First-principles data

HSE06+D3 predicts that hexagonal CsAs4O6F in P6/mmm has a formation energy per atom of -1.41 eV/atom.
DFT (PBE) gives a (101)-oriented surface of tetragonal Ag2Pt2Ba in I4/mmm a work function Φ of 2.75 eV.
vdW-DF3-opt2 gives monoclinic PbGeS2 in P2_1/m a volume per atom of 23.5 A^3/atom.
r2SCAN meta-GGA predicts that ErNiB4 in Pbam has a ρ_calc of 7.93 g cm⁻³, an energy relative to competing phases of 36 meV/atom and a N(EF) of 0.28 per eV per atom.
r2SCAN meta-GGA predicts that a (111)-oriented surface of tetragonal AgSrSF in P4/nmm has a surface energy σ of 0.68 J/m2.
G₀W₀@r2SCAN, before the exciton gives fluorite-type BaBr2 in Fm-3m a calculated Eg (G0W0, no excitonic correction) of 7.04 eV.
r2SCAN meta-GGA gives cubic Ga3IrSc in Pm-3m a net magnetization of 0.00 Bohr magnetons per atom.
HSE06+D3 predicts that CuAlTe2 in I-42d has a volume per atom of 26.3 A^3/atom.
r2SCAN meta-GGA predicts that tetragonal BeZnS2 in I-42d has a ρ_calc of 3.42 g cm⁻³, an energy relative to competing phases of 12 meV/atom and a cohesive energy per atom of 3.88 eV/atom.
r2SCAN meta-GGA predicts that cubic Sc2Ni2O7 in Fd-3m has a volume per atom of 9.6 A^3/atom.
r2SCAN meta-GGA gives orthorhombic Cu4Y3Ge4 in Immm a ρ_calc of 7.00 g cm⁻³, a cohesive energy per atom of 4.65 eV/atom and a N(EF) of 0.20 per eV per atom.
DFT (PBE) predicts that a (210)-oriented surface of cubic PtBa in Pm-3m has a surface energy σ of 0.57 J/m2.
DFT (PBE) predicts that khatyrkite (copper dialuminide) has a net magnetization of 0.00 Bohr magnetons per atom.
r2SCAN+rVV10 predicts that tetragonal TaAgTl2Te4 in I-42m has a formation energy per atom of -0.30 eV/atom.
r2SCAN meta-GGA predicts that monoclinic Ge2SiO6 in C2 has a ρ_calc of 3.76 g cm⁻³, an energy relative to competing phases of 48 meV/atom and a cohesive energy per atom of 5.45 eV/atom.
r2SCAN+rVV10 gives a (001)-oriented surface of tetragonal BiIr2Lu2 in I4/mmm a surface energy σ of 0.91 J/m2.